Calculated properties

Calculations on gaseous GeMe3(NCO)⁻ (doublet, anion of: (isocyanato)trimethylgermane) with ωB97X-D3(BJ) (remark: the ion is at best metastable) yield a vibrational zero-point energy of 3.281 eV.
With ωB97X-D3(BJ), we obtain for gaseous Rh(acac)(C4H6)⁻ (doublet, anion of: (acetylacetonato)(butadiene)rhodium) a vibrational zero-point energy of 5.397 eV.
Calculations on gaseous AlH2(SiH3)⁻ (doublet, anion of: dihydrido(silyl)aluminium) with ωB97X-D3(BJ) yield a vibrational zero-point energy of 0.966 eV, a lowest harmonic frequency of 142 cm^-1 and a largest harmonic wavenumber of 2117 cm^-1.
Calculations on gaseous SiMe2(OMe)⁻ (singlet, anion of: methoxodimethylsilicon) with ωB97X-D3(BJ) yield a vibrational zero-point energy of 3.094 eV.
With ωB97X-D3(BJ), we obtain for gaseous Mo(tBu)F5 (name: (tert-butyl)pentafluoromolybdenum) a vibrational zero-point energy of 3.684 eV.
Calculations on gaseous RhCp(cod)⁺ (doublet, cation of: (1,5-cyclooctadiene)(cyclopentadienyl)rhodium) with ωB97X-D3(BJ) yield a vibrational zero-point energy of 7.368 eV.
With ωB97X-D3(BJ), we obtain for gaseous W(CF3)Cl5⁻ (doublet, anion of: pentachloro(trifluoromethyl)tungsten) a vibrational zero-point energy of 0.540 eV.
Calculations on gaseous BOBr (name: bromooxoboron) with ωB97X-D3(BJ) yield a vibrational zero-point energy of 0.209 eV.
With ωB97X-D3(BJ), we obtain for gaseous MoF5(NHMe)⁺ (doublet, cation of: pentafluoro(methylamido)molybdenum) (remark: the ion is at best metastable) a vibrational zero-point energy of 1.789 eV.
Calculations on gaseous IrMe (name: methyliridium) with ωB97X-D3(BJ) yield a vibrational zero-point energy of 0.954 eV, a lowest harmonic frequency of 593 cm^-1 and a largest harmonic wavenumber of 3125 cm^-1.
With ωB97X-D3(BJ), we obtain for gaseous MoOCl(OtBu) (name: (tert-butoxo)chlorooxomolybdenum) a vibrational zero-point energy of 3.552 eV.
With ωB97X-D3(BJ), we obtain for gaseous HfF3 (name: hafnium trifluoride) a vibrational zero-point energy of 0.140 eV.
With ωB97X-D3(BJ), we obtain for gaseous OsOCl⁺ (triplet, cation of: chlorooxoosmium) (remark: a ground state's spin is unsure) a vibrational zero-point energy of 0.110 eV.
With ωB97X-D3(BJ), we obtain for gaseous ZrOBr2⁻ (doublet, anion of: dibromooxozirconium) a vibrational zero-point energy of 0.104 eV.
Calculations on gaseous SnCl2(py)⁻ (doublet, anion of: dichloro(pyridine)tin) with ωB97X-D3(BJ) yield a vibrational zero-point energy of 2.431 eV.
Calculations on gaseous ScF3⁺ (doublet, cation of: scandium trifluoride) with ωB97X-D3(BJ) yield a vibrational zero-point energy of 0.148 eV.
Calculations on gaseous ClCN⁺ (doublet, cation of: cyanogen chloride) with ωB97X-D3(BJ) yield a vibrational zero-point energy of 0.228 eV.
Calculations on gaseous Ru(NMe2)3 (name: tris(dimethylamido)ruthenium) with ωB97X-D3(BJ) yield a vibrational zero-point energy of 6.705 eV.
Calculations on gaseous ZnEt2(AsH3)⁺ (doublet, cation of: (arsine)diethylzinc) with ωB97X-D3(BJ) yield a vibrational zero-point energy of 4.156 eV.
With ωB97X-D3(BJ), we obtain for gaseous AsF⁺ (doublet, cation of: arsenic monofluoride) a vibrational zero-point energy of 0.053 eV and a harm. freq. of 852 cm^-1.
Calculations on gaseous FeO(OH)⁺ (quintet, cation of: hydroxooxoiron) with ωB97X-D3(BJ) yield a vibrational zero-point energy of 0.444 eV.
With ωB97X-D3(BJ), we obtain for gaseous ZrCl3(OtBu) (name: (tert-butoxo)trichlorozirconium) a vibrational zero-point energy of 3.543 eV.
Calculations on gaseous RuI2(CO)2⁺ (doublet, cation of: dicarbonyldiiodoruthenium) with ωB97X-D3(BJ) yield a vibrational zero-point energy of 0.511 eV, a lowest harmonic frequency of 59 cm^-1 and a largest harmonic wavenumber of 2262 cm^-1.
Calculations on gaseous Ir(CO)(NH3)⁻ (singlet, anion of: ammine(carbonyl)iridium) with ωB97X-D3(BJ) yield a vibrational zero-point energy of 1.242 eV, a lowest harmonic frequency of 88 cm^-1 and a largest harmonic wavenumber of 3592 cm^-1.
Calculations on gaseous ZnCl(OPh) (name: chloro(phenoxo)zinc) with ωB97X-D3(BJ) yield a vibrational zero-point energy of 2.624 eV.
With ωB97X-D3(BJ), we obtain for gaseous Ru(C4H6)⁻ (doublet, anion of: (butadiene)ruthenium) a vibrational zero-point energy of 2.363 eV.
Calculations on gaseous Zn(SH)2⁻ (doublet, anion of: bis(sulfanyl)zinc) with ωB97X-D3(BJ) yield a vibrational zero-point energy of 0.474 eV, a lowest harmonic frequency of 88 cm^-1 and a largest harmonic wavenumber of 2756 cm^-1.
With ωB97X-D3(BJ), we obtain for gaseous SiMe(SH)⁻ (doublet, anion of: methyl(sulfanyl)silicon) a vibrational zero-point energy of 1.228 eV, a lowest harmonic frequency of 166 cm^-1 and a largest harmonic wavenumber of 3086 cm^-1.
Calculations on gaseous BF(OH) (name: fluoro(hydroxo)boron) with ωB97X-D3(BJ) yield a vibrational zero-point energy of 0.529 eV.
Calculations on gaseous WO2(NH2) (name: amidodioxotungsten) with ωB97X-D3(BJ) yield a vibrational zero-point energy of 0.863 eV, a lowest harmonic frequency of 101 cm^-1 and a largest harmonic wavenumber of 3666 cm^-1.
With ωB97X-D3(BJ), we obtain for gaseous HfClBr⁻ (doublet, anion of: bromochlorohafnium) a vibrational zero-point energy of 0.038 eV.
Calculations on gaseous HfHF⁻ (doublet, anion of: fluorohydridohafnium) with ωB97X-D3(BJ) yield a vibrational zero-point energy of 0.134 eV.